First-principles data

wurtzite GaN (P6₃mc), pair made of a manganese-for-gallium substitution and a scandium-for-gallium substitution, charge -1, spin 5/2, about Cs symmetry, nucleus: Ga with 4 N at 1.90 to 1.96 Å, 3.19 Å from the atom with the most spin, mean of 2 alike by r²SCAN on HSE06 geometries → quadrupole coupling eQVzz/h of ⁶⁹Ga -12.4 MHz, net spin on the atom (in its Voronoi cell) 0.011 electrons